DFT results

We ran transition-state theory on r²SCAN+rVV10 on the reaction [C8H20NSi]* + HfCl4 → Cl* + [C8H20NSi]HfCl3* at a full inhibitor layer of (tert-butyl)(dimethylamino)dimethylsilane (bound by SiMe2(tBu)(NMe2) → SiC8H20N* + ½ H2; 2.0 per nm²) on bare W(110) (1.48 nm² cell, gas at 10 Pa) (remark: not checked against measurements; an unconfirmed saddle; the product can fall back, so it assumes a further step that takes 1 s; with estimated vibrations) and found that its log10 of the site-normalised net rate (s⁻¹) at 150 °C, parallel reactions not considered is -19.4, its log10 of the site-normalised net rate (s⁻¹) at 250 °C, parallel reactions not considered is -18.3 and its log10 of the site-normalised net rate (s⁻¹) at 350 °C, parallel reactions not considered is -17.6.
We ran transition-state theory on rev-vdW-DF2//r²SCAN+rVV10 on the reaction Hf(OtBu)4 → Hf(OtBu)3* + OtBu* (Hf(OtBu)4 = tetrakis(tert-butoxo)hafnium) on bare amorphous Al2O3 (1.11 nm² cell, gas at 10 Pa) (remark: this method missed its lab check on sticking probabilities; an upper limit; crowded by its periodic images; no saddle was found; one patch of a glass that a learned potential made) and found that its log10 of the site-normalised net rate (s⁻¹) at 150 °C, parallel reactions not considered is 4.1, its log10 of the site-normalised net rate (s⁻¹) at 250 °C, parallel reactions not considered is 4.0, its log10 of the site-normalised net rate (s⁻¹) at 350 °C, parallel reactions not considered is 4.0 and its log10 of the site-normalised net rate (s⁻¹) at 450 °C, parallel reactions not considered is 4.0.